2L GaS (parallel, AbbA BccB → AbbA CaaC midpoint), bottom-up stacking notation, uppercase anions, clamped-ion calculation with symmetric dual-gate doping and 300 K carriers | DFT (LDA) (remark: not checked against measurements) | electronic free energy relative to AbbA BccB stacking with 3×10¹³ holes per cm²: 13.99 meV per unit cell | electronic free energy relative to AbbA BccB stacking with 1×10¹³ holes per cm²: 13.60 meV per unit cell | electronic free energy relative to AbbA BccB stacking with 0.3×10¹³ holes per cm²: 13.40 meV per unit cell | electronic free energy relative to AbbA BccB stacking with no carriers: 13.30 meV per unit cell | electronic free energy relative to AbbA BccB stacking with 0.3×10¹³ electrons per cm²: 13.33 meV per unit cell | electronic free energy relative to AbbA BccB stacking with 1×10¹³ electrons per cm²: 13.38 meV per unit cell
2L InSe (parallel, AbbA BccB → AbbA CaaC midpoint), bottom-up stacking notation, uppercase anions, clamped-ion calculation with symmetric dual-gate doping and 300 K carriers | r2SCAN+rVV10 (remark: not checked against measurements) | electronic free energy relative to AbbA BccB stacking with 3×10¹³ holes per cm²: 19.14 meV per unit cell | electronic free energy relative to AbbA BccB stacking with 1×10¹³ holes per cm²: 19.05 meV per unit cell | electronic free energy relative to AbbA BccB stacking with 0.3×10¹³ holes per cm²: 18.92 meV per unit cell | electronic free energy relative to AbbA BccB stacking with no carriers: 18.86 meV per unit cell | electronic free energy relative to AbbA BccB stacking with 0.3×10¹³ electrons per cm²: 18.88 meV per unit cell | electronic free energy relative to AbbA BccB stacking with 1×10¹³ electrons per cm²: 18.88 meV per unit cell